DFT results

Calculations on CCHCHCHO(ads) → CCHCHCO(ads) + H(ads) on the Ru(10-11) surface with optB88-vdW//rev-vdW-DF2 (remark: not checked against measurements) yield a reaction energy for separately adsorbed reactants and products of -0.35 eV.
With rev-vdW-DF2, we obtain for the dissociation of an adsorbed C6 chain into CCCCC* and C* on the Mo(110) surface (chain-C6: a chain of bare carbon atoms) (remark: not checked against measurements) a reaction energy for separately adsorbed reactants and products of -0.04 eV.